ZnInGaO4 (R3m), Sb on Ga's site, ordered model, neutral, 1e20 defects/cm³ by r2SCAN + T-matrix and Boltzmann transport (remark: this method missed its lab check; the real, disordered material conducts heat much less well; rough, as an atom is too loosely held to be harmonic) → mean phonon-defect scattering rate from the force-constant change alone (0.5 THz) 0.41 ns⁻¹, mean phonon-defect scattering rate from the force-constant change alone (1 THz) 170 ns⁻¹, mean phonon-defect scattering rate from the force-constant change alone (1.5 THz) 29 ns⁻¹, mean phonon-defect scattering rate from the force-constant change alone (2 THz) 36 ns⁻¹, mean phonon-defect scattering rate from the force-constant change alone (3 THz) 57 ns⁻¹, mean phonon-defect scattering rate from the force-constant change alone (4 THz) 50 ns⁻¹
Ti surface vacancy on FeB-structured TiSi(010) with mixed Si–Ti termination, ideal cut by r2SCAN meta-GGA (remark: not checked against measurements; may include the magnetism of the slab's underside; uses lower magnetic states in which it wasn't relaxed; this ideal face wouldn't be stable in equilibrium) → Vineyard attempt frequency (along [001]) 64 THz, magnitude of the saddle's imaginary frequency (along [001]) 2.5 THz
2H-AlN, As_{N} defect, charge +1, spin 1/2, about C3v symmetry by r2SCAN on HSE06 geometries → net spin on all the Al atoms 0.14 electrons, net spin on all the As atoms 0.47 electrons, net spin on all the N atoms 0.39 electrons
dissociation of COH* into CO* and H* on Si-terminated hexagonal MoSi₂(10-11) by r2SCAN+rVV10//rev-vdW-DF2 (remark: not checked against measurements) → reaction energy (each species adsorbed separately) -1.02 eV
gas-phase reaction MoCl5(OMe2) → MoCl5 + Me2O by a collision-limit estimate on r2SCAN-D4//PBE0-D3(BJ) (remark: not checked against measurements) → log10 of an upper bound on the high-pressure rate constant in s⁻¹ (200 °C) 11.2, log10 of an upper bound on the high-pressure rate constant in s⁻¹ (300 °C) 12.3, log10 of an upper bound on the high-pressure rate constant in s⁻¹ (400 °C) 13.1
gas-phase dissociative electron attachment e⁻ + GeMe3(dmae) → GeMe2(dmae) + CH3⁻, dmae: 2-dimethylaminoethoxo by r2SCAN-D4//ωB97X-D3(BJ) (remark: not checked against measurements) → thermochemical threshold energy at 0 K 3.13 eV
the reaction RuCl2(CO)2* → RuCl2(CO)* + CO* on Al-terminated RuAl(100) by rev-vdW-DF2 → Ru-C distance in the transition state (breaking bond) 3.13 Å, magnitude of the transition state's imaginary frequency (rigid slab) 102 cm-1, net Bader charge on the adsorbate in the transition state -3.11 e, zero-point correction to the forward barrier -0.05 eV
Si-site Cu at the (011) twin boundary in NiSi (MnP structure type), one solute atom per 0.66 nm² by DFT (PBEsol) (remark: not checked against measurements) → segregation energy from a substitutional site in bulk NiSi (negative if bound) (most stable site) 0.10 eV
gaseous SF2Br⁻, anion of: bromodifluorosulfur by ωB97M-V//ωB97X-D3(BJ) → ground-state spin multiplicity 1
monolayer WS2, etch step ClF3(g) → ClF2 (near the surface, with no covalent bond to it) + F (on 1 S), where the ClF2 is held as an anion (ClF3 breaking its Cl-F bond), 1.39 nm² cell by r2SCAN+rVV10 → F-Cl distance at the transition state (a bond that the reaction breaks) 2.06 Å
NiTaP (Pnma), r2SCAN structure, axes b < a < c by PBEsol + Boltzmann transport with a constant mean free path (remark: not checked against measurements) → transverse orbital magnetoresistance Δρ/ρ (averaged over three axes, with field times mean free path at 100 T nm) 6.7 %, transverse orbital magnetoresistance Δρ/ρ (averaged over three axes, with field times mean free path at 1000 T nm) 190 %, longitudinal orbital magnetoresistance Δρ/ρ (averaged over three axes, with field times mean free path at 100 T nm) 3.7 %, longitudinal orbital magnetoresistance Δρ/ρ (averaged over three axes, with field times mean free path at 1000 T nm) 45 %
fluorinated α-Al2O3(0001), with 15.3 F per nm², reaction Al* + 3 F* + Si(CH3)3(OCH3)(g) → Al vacancy + AlF2(OCH3)(g) + SiF(CH3)3(g) at a top Al atom (originally bonded to 3 O and 3 F), 1.37 nm² cell by HSE06-D3(BJ)//r2SCAN+rVV10 (remark: r2SCAN+rVV10 missed its lab check on which materials etch) → overall reaction energy per atom removed 4.55 eV
the reaction Al(CH3)3* → Al(CH3)2* + CH3* on Al/Sc-terminated Al3Sc(111) precovered with 16.4 Al per nm², 1.16 nm² cell by RPBE//rev-vdW-DF2 (remark: the surface itself rearranges; the layer rearranges into a lower form than its reference; an adsorbed state may be short-lived; only an estimate, as no saddle converged; the top lies below the separated reactants or products) → reverse activation barrier from the separately adsorbed products 0.16 eV
Ge (Fd-3m), Ge-site Hf impurity at the 30-degree Shockley partial dislocation, Burgers vector 1/6⟨112⟩, line along ⟨110⟩, glide plane (111), core structure: glide set, with its core atoms paired along the line, one defect per 16.1 Å of line by HSE06 on r2SCAN geometries (remark: not checked against measurements; an electronic state is unsure) → most stable charge state (at the core, Fermi level at mid-gap) 0.00 e, most stable charge state (in the bulk, Fermi level at mid-gap) 0.00 e
gas-phase dissociative ionization e⁻ + Mn(MeCp) → Mn + MeCp⁺ + 2 e⁻ by PBE0-D3(BJ)//ωB97X-D3(BJ) (remark: not checked against measurements; a ground state's spin is unsure) → thermochemical threshold energy at 0 K 10.38 eV
an adlayer of atomic C on Al/Co-terminated CoAl(110), 0.91 nm² cell by RPBE//rev-vdW-DF2 (remark: not checked against measurements; the program warned about an electronic state) → mean formation energy per adsorbate (8.8 per nm², against CH4(g) and H2(g)) 2.80 eV